RhAl (Pm-3m, No. 221), shear plane (110), shear direction [001], remaining stresses zero by DFT (r2SCAN) => separation of the rhodium–aluminum neighbours most extended by the load when sheared to 17.5% strain 2.861 Å
Pt (Fm-3m, No. 225), Br_{i} diffusion by PBEsol on rescaled r²SCAN geometries (remark: not checked against measurements; run without spin, though r2SCAN would give the crystal moments; the small cell strains the interstitial, raising its energy; the small cell strains the saddle, raising its energy) => classical energy barrier to three-dimensional migration (no ZPE) 0.52 eV, Em for 3D diffusion (incl. r2SCAN ZPE) 0.50 eV
gaseous B(vinyl)3, name: trivinylborane by G0W0@ωB97X-D3(BJ)//ωB97X-D3(BJ) (remark: not checked against measurements) => EB of occupied level 11 (numbered from the HOMO, degenerate levels grouped) 24.0 eV, EB of occupied level 12 (numbered from the HOMO, degenerate levels grouped) 24.5 eV
reaction Mo((CH3)3CN)2(CH3NCH2)(N(CH3)2)* → Mo((CH3)3CN)2(N(CH3)2)* + CH3NCH2* on Si-terminated Mo5Si3(110) by optB88-vdW//rev-vdW-DF2 (remark: this method puts whole depositions too far uphill) => reaction energy with each species adsorbed separately -1.62 eV
a-InGaZnO (In:Ga:Zn = 1:1:2), Zn atom (bonded to 5 O; 3.55 Å from the defect) at an O vacancy (charge 0; the missing O was bonded to 2 In, 1 Ga and 1 Zn; nearest metals Ga at 1.6 Å, In at 1.9 Å, Zn at 2.3 Å, In at 2.7 Å and Ga at 3.0 Å) by HSE06 on r²SCAN geometries (remark: such values missed their lab check; a learned potential made the glass; includes a lasting rearrangement of the glass) => C_Q (e²qQ/h) of ⁶⁷Zn 17.4 MHz
HCOOH* → CHOH* + O* on Mo(321) already carrying 9.0 × 10¹⁴ CO/cm², cell cross-section 1.11 nm^2 by harmonic transition-state theory on optB88-vdW//rev-vdW-DF2 (remark: the same calculation in rev-vdW-DF2 missed its lab check on clean surfaces' barriers; the layer rearranges into a higher form than its reference, and a lower one may exist; the layer has a lower arrangement that the search missed; the barrier may be too high, as the path starts above the reactants' lowest state; the search may have missed a lower arrangement of the layer) => log10(k_rev/s⁻¹) at 300 °C, per site at unit coverages 3.9
Si3N4/Al0.25Ga0.75N (polar faces), Si atom (bonded to 3 N at 1.70 to 1.77 Å and 1 Se at 2.30 Å; bonded to the added Se; 2.1 Å into the amorphous Si3N4 from the interface at the metal face (0001) of Al0.25Ga0.75N) at an N dangling bond (backed by two Si and one Al) with Se in place of the N (charge +2; 1.4 Å into the amorphous Si3N4 from the interface at the metal face (0001) of Al0.25Ga0.75N) in a stack by PBEsol ΔSCF on HSE06 geometries (remark: atoms' shifts narrowly missed their lab check; one small model of the interface; includes a wider rearrangement of the stack; its carriers may lie in a trap of the stack's own; a bond of the stack has broken; the frozen core made Si's shifts 12% too large in test molecules) => ΔBE(Si 2p) vs. the interior mean of defect-free amorphous Si3N4 0.42 eV, silicon 2p chemical shift excluding final-state screening, referred to the average photoemission line inside the amorphous Si3N4 film without the defect 0.70 eV, core-hole screening part of the silicon 2p XPS peak shift from the mean position inside the defect-free amorphous Si3N4 layer -0.28 eV
the gas-phase silylation SiH(N(CH3)2)3 + Si2H6 → CH3N(CH3)SiH(SiH3)N(CH3)CH3 + SiH3N(CH3)2 by PBE0-D3(BJ)//ωB97X-D3(BJ) (remark: not checked against measurements) => H(products) − H(reactants) at 298 K 32.9 kJ mol⁻¹
(010)-oriented α-MoO3 with 10.8 HBr/nm² adsorbed on a previously adsorbate-free surface, 1.29 nm^2 surface supercell by r²SCAN+rVV10 (remark: a rebuilt layer, which a real surface needn't reach; from a provisional projection; the slab may be too thin) => mean ICOHP of the intact O–Mo back bonds before modification, for surface O bonded to 1 H of the added atoms -5.22 eV, post-modification mean ICOHP of surviving back bonds to Mo at surface O bonded to 1 added H -4.94 eV
aqueous species VO(H2PO4)(H2O)4⁺, distorted octahedral, doublet, ligand bound by 1 phosphoryl O, protonated at phosphoryl O ×2; ligand, in any protonation state: phosphate by ωB97M-V/SMD//B3LYP-D4 with no outer waters => V IAO atomic charge 1.43 e, net charge on the H2PO4 ligand from IAO population analysis -0.63 e, average H2O ligand charge (IAO) 0.17 e, intrinsic atomic orbital (IAO) partial charge of the oxo ligand -0.47 e, q_IAO(most positive H) 0.450 e, V atomic spin density 1.13
In_Al near the a-Al2O3/a-InGaZnO4 interface, a-Al2O3 side, 0.4 Å from interface 2, site with 4 O nearest neighbors by HISS (remark: one site in one model; shallow levels aren't counted) => q for E_VBM ≤ EF ≤ E_CBM in a-InGaZnO4 0.00 e
ZrB2 (P6/mmm, No. 191), gallium replacing zirconium (GaZr) by PBEsol on r²SCAN geometries (remark: not checked against measurements; may not be converged with the cell's size) => dissolution energy of Ga with elemental bulk Ga and Zr as reference states 5.16 eV
α-cristobalite SiO2(101) with 4.9 single silanols per nm², reaction O-Si(OEt)3* → O-SiH(OEt)2* + MeCH=O (β-hydride elimination; following O-H* + Si(OEt)4 → O-Si(OEt)3* + EtOH; the grafted Si is bonded to one O of the surface), 1.63 nm² cell by ωB97M-V//r²SCAN+rVV10 with a CCSD(T) cluster correction (remark: not checked against measurements) => activation barrier 3.52 eV, reverse activation energy from the adsorbed products 1.61 eV
hydroxylated monoclinic HfO2(-111), with 2.3 terminal OH and 2.3 bridging OH per nm², reaction O-H* + O-Zr(OH)3* → (O)2Zr(OH)2* + H2O (condensation; following O-H* + ZrCl4 → O-ZrCl3* + HCl and then O-ZrCl3* + H2O → O-ZrCl2(OH)* + HCl and then O-ZrCl2(OH)* + H2O → O-ZrCl(OH)2* + HCl and then O-ZrCl(OH)2* + H2O → O-Zr(OH)3* + HCl; the grafted Zr is bonded to two O and one OH of the surface), 1.31 nm² cell by RPBE//r²SCAN+rVV10 (remark: not checked against measurements) => reaction energy ΔEr to the isolated products 1.68 eV, reaction energy to separated products at the most favorable site found 0.88 eV, E_rxn, adsorbed final state, no desorption 0.87 eV, E_des of the gaseous product 0.81 eV
amorphous SiO2 capped with amorphous HfO2, O atom (bonded to 1 Si at 1.59 Å and 1 Hf at 2.02 Å with an angle of 160°; 5.0 Å from the defect's centre; 0.2 Å into the amorphous SiO2 from the interface) at interstitial O (charge -2; 1.4 Å into the amorphous SiO2 from the interface) in a stack by r²SCAN ΔSCF on HSE06 geometries (remark: atoms' shifts narrowly missed their lab check; one small model of the interface; includes a wider rearrangement of the stack; a lower structure may be missing) => ΔEB(O 1s) relative to the same atom in the defect-free system -0.38 eV
Si dangling bond plus H, back-bonded to two Si and one O, near the interface of a Hf0.5Zr0.5O2/SiO2 stack on Si(001), bottom interface Si(001)/SiO2, no. 4, 0.5 Å on the Si side by HISS (remark: one site in one model; shallow levels aren't counted; a lower structure may be missing) => charge state of lowest formation energy over the whole Si band gap 0.00 e
fourth transition state in the aqueous cleavage of the Si-O bond of SiF3-OSn(OH)3 (a cluster model of a silicate of Sn) by HF, 3 further explicit waters, etchant at 1 mol/L, associative path; at this point: Si-O breaks and H transfer by B3LYP-D4/C-PCM => Si–O distance to the leaving group 2.816 Å, magnitude of the imaginary frequency ν‡ 65 1/cm
GaAlAs2 (space group P-4m2) in which Cd replaces 6.25% of the Al atoms (6.8×10²⁰ cm⁻³), atomically ordered alloy, neutral dopants on a regular lattice, r2SCAN cell of the dopant-free crystal, SOC off by LAK on r²SCAN geometries (remark: not checked against measurements) => zone-folding-corrected Fermi velocity ratio vF(doped)/vF(undoped band) 0.93, retained spectral weight (unfolded band, Fermi surface) 78 %, relative Cd weight in the band's Fermi-surface states 5.3 %, host band weight on the substitution site before doping (at the Fermi surface) 0.5 %
a-InGaZnO4 with 6.9 surface OH sites per nm², band of the bend of OH bonded to Ga and In (mixed with the Ga-O stretch of OH bonded to Ga and In; the lower in wavenumber of 2 such; one mode per cell) at the reacting site after the step O-MoO2Cl* + H2O → O-MoO2(OH)* + HCl (earlier: MoO2Cl2 binds at O-H and loses Cl as HCl), supercell cross-section 1.2 nm² by DFT (PBEsol) (remark: not checked against measurements; one small patch, and a learned potential made the glass; the product may have lower forms; rough, from few k-points) => IR intensity per cell summed over both in-plane directions 93 km/mol
gas-phase dissociative ionization e⁻ + ZnH(NMe2) → ZnH + NMe2⁺ (rearranged) + 2 e⁻ by CCSD(T)//ωB97X-D3(BJ) (remark: not checked against measurements) => thermodynamic energy threshold E_thr at 0 K 8.94 eV
(111) surface of TiN with a full NH overlayer where the next nitrogen layer would lie, C atom (in C8H24N4Ta; bonded to 3 H and N; one of 8 alike) of the adsorbed product of the step N-H* + Ta(NMe2)5 → N-Ta(NMe2)4* + HNMe2, adsorption density 1.08 nm⁻² by PBEsol ΔSCF on r²SCAN+rVV10 geometries (remark: not checked against measurements; an idealized termination; the product may have lower forms; the hole is probably overscreened in this small cell) => C 1s XPS chemical shift vs. C bonded to 3 H and N in gas-phase Ta[N(CH3)2]5 (adsorbate-free surface work function added) -1.96 eV
TiSi2O6 glass, reaction Ti-O + NH3 → Ti-NH2 + H-O of one molecule with one Ti-O bond, scission of one typical 1.79 Å bond, first shell of attacked Ti: 4 O, of departing O: 1 Si + 1 Ti, O-centered angle involving this bond 129° by PBE0-D3(BJ) on r²SCAN+rVV10 geometries (remark: a learned potential made the glass; the attacked bond doesn't fully break) => computed Γ-point band gap of the cell at the transition state 4.98 eV, computed Γ-point band gap of the product supercell 5.64 eV
4H-SiC(000-1) with one H on each top C atom, after adsorbing 6.1 HCl per nm², 0.98 nm^2 surface supercell by r²SCAN+rVV10 (remark: a rebuilt layer, which a real surface needn't reach; from a provisional projection; on the hexagonally stacked one of this polytype's two terraces) => mean ICOHP of the intact C–Si back bonds before modification, for surface C bonded to 1 H of the added atoms -7.23 eV, post-modification mean ICOHP of surviving back bonds to Si at surface C bonded to 1 added H -7.43 eV
an adatom of Ni on free-standing monolayer GeSe (puckered) by r²SCAN+rVV10 => preferred charge state when the Fermi level lies at the middle of the band gap 0.00 e
a-InGaZnO (In:Ga:Zn = 1:4:1), O atom (bonded to 1 In and 2 Ga; to 1 In and 3 Ga without the defect; 3.07 Å from the defect) at an O vacancy holding one H (charge -1; as H on metal; the missing O was bonded to 1 In, 1 Ga and 1 Zn; nearest metals Ga at 1.7 Å, In at 2.0 Å, Zn at 2.2 Å, Ga at 3.2 Å and Ga at 3.7 Å) by HSE06 on r²SCAN geometries (remark: such values missed their lab check; a learned potential made the glass; metals trap two of the electrons, and in HSE06 such forms are almost never as stable as charge +1) => ¹⁷O NMR quadrupolar coupling parameter C_Q 4.42 MHz
gaseous GeCl2(OiPr), name: dichloro(isopropoxo)germanium by binary-encounter-Bethe (BEB) theory on G0W0 levels//ωB97X-D3(BJ) (remark: this method missed its lab check) => maximum total electron ionization cross section σ_max 20.2 Å²
bare Ru(0001), band of the Si-F stretch of F bonded to Ru and Si (mixed with the Si-F stretch of F bonded to Si; one mode per cell) at the reacting site before the step F* + SiF3* → SiF4 (earlier: SiF4 dissociates at its bond to F), 1.0 nm² cell by r²SCAN+rVV10 (remark: such values missed their lab check in r2SCAN+rVV10) => harmonic vibrational frequency 727 1/cm
fluorine-passivated β-Ga2O3(010) with 11.6 fluorine atoms per nm², ligand transfer F* + AlCl3 → Cl* + AlFCl2, which hands Cl to a top Ga atom (originally bonded to 3 F and 2 O), 1.37 nm^2 surface supercell by rev-vdW-DF2//r²SCAN+rVV10 (remark: r2SCAN+rVV10 missed its lab check on barriers; a higher saddle may lie on the way; a more strongly bound state lies off this path; the surface is metastable, as it has a lower form) => highest overall barrier between any state and a later state, with the desorption step counted 1.53 eV
an antiparallel bilayer of MgCl2 on ZrS2 in AbC CbA stacking, sites lettered from the bottom, anions in capitals, strained to a common lattice by DFT-LDA (remark: not checked against measurements) => energy difference relative to the AbC AcB stacking configuration 47.59 meV per unit cell, interlayer distance between facing atomic planes 3.496 Å, electrostatic potential step Δφ across the slab (vacuum above minus below) 138.7 mV
amorphous SiOCN (hydrogen content 11 at.%, cell composition Si40O40N18C10H14), reaction Si-C + CH3OH → Si-OCH3 + H-C of one molecule with one Si-C bond, single representative site, bond length 1.88 Å, nearest neighbors 2 O, 1 N and 1 C for the attacked Si and 2 H and 2 Si for the leaving C, whose other bonds lie at 106°, 106° and 129° to the breaking bond by r²SCAN on r²SCAN+rVV10 geometries (remark: barely checked against measurements; the glass is a bond-switching model; probably about 0.2 eV too low, to judge by coupled cluster on molecules) => ΔE‡ (relative to the separated gas molecule and glass) 2.28 eV, ETS − E(lowest state of the molecule beside the bond) 1.88 eV
three-N-backbonded Ga dangling bond plus OH near the interface between SiO2 and the polar faces of Al0.25Ga0.75N, interface 1: metal-face Al0.25Ga0.75N(0001)/SiO2, 0.6 Å into Al0.25Ga0.75N by HISS (remark: one site in one model; shallow levels aren't counted; a lower structure may be missing; the passivant also bonds to other atoms) => thermodynamically stable charge state for EF at the Al0.25Ga0.75N valence band maximum 2 e, charge state with the lowest formation energy for EF at the CBM of Al0.25Ga0.75N 0.00 e
indium zinc oxide (amorphous, 1 In per 5 Zn), O atom (neighbours Zn at 1.91 Å (which has 4 O), Zn at 1.93 Å (4 O), In at 2.02 Å (5 O)), defect-free, melt-quenched sample 6, broadened by 1 eV, energy scale aligned to the experimental peak of ZnO by r²SCAN with a full core hole (remark: such values missed their lab check; a learned potential made the glass) => O K-edge absorption onset at a cross section of 0.25 Mb 531.33 eV, center of mass of the O K-edge XAS spectrum between 528 and 548 eV 538.77 eV, location of the 1st of 4 maxima in the O K-edge absorption cross-section 533.9 eV, position of the 2nd of 4 oxygen K-edge absorption peaks 537.4 eV, energy of the 3rd of 4 absorption maxima at the oxygen K edge 539.1 eV, O K-edge XANES peak energy (peak 4 of 4) 546.5 eV